When P substituting for Se (site 1 of 3) in ZrSn4S7Se3 (P3m1) (1 in 9) is calculated with r²SCAN (remark: doubtful: the moment doesn't fit the electron count, so bands are partly filled on this k-mesh), the calculated max. energy gap near EF is 0.452 eV and the calculated energy gap between occupied and unoccupied states is 0.000 eV. We ran optB86b-vdW on an ultrathin sheet of AgBrCl (Cm) (layer count 2) (remark: doubtful) and found that its work function φ is 6.40 eV. We ran r²SCAN on rhenium at the scandium position in rock salt scandium nitride (doped with 3.7% rhenium) (remark: doubtful: the cells may be in different spin or electronic states, so their differences needn't come from the stated change) and found that its density of states within about 0.4 eV of the Fermi energy is 0.122 states/eV per atom. We ran WC on Co5Ni (Pm) and found that its net magnetization is 1.43 μ_B/atom. We ran r²SCAN on a neutral Sn vacancy (next to 6 S) in a sheet of Sn2PtS5Se (27-atom cell) and found that its calculated max. energy gap near EF is 0.953 eV and its calculated energy gap between occupied and unoccupied states is 0.953 eV. We ran HSE06 on silicon at the aluminum position (5-fold site) in Ca2MgZn4Al3 (C222) (1/9 substitution) and found that its density of states within about 0.4 eV of the Fermi energy is 0.336 states/eV per atom. We ran r2SCAN+rVV10 on a (010)-oriented Pb3SnS4 surface (P2_1/m) (film thickness 4.1 Å) and found that its surface energy γ is 0.30 J/m^2. When a neutral native antimony interstitial in GeSb2Se4 (R3m) (vs. pure elements, 28 atoms/cell) is calculated with rev-vdW-DF2, the defect formation enthalpy ΔHf is 2.41 eV. We ran PBEsol on a (100) surface slab of Pd7In (~8 Å thick) and found that its density of states within about 0.2 eV of the Fermi energy is 1.309 states/eV per atom. We ran r²SCAN on Zr2GeSiO8 (P2/m) and found that its ε(0) is 45.7. When the (010) surface of Sc5S6 (C2/m) (16.3 Å film) is calculated with vdW-DF3-opt2, the density of states within about 0.2 eV of the Fermi energy is 0.484 states/eV per atom. When a (100)-oriented YBiSe surface (P4/nmm) (film thickness 8.4 Å) is calculated with HSE06, the ionization potential (IP) is 4.85 eV.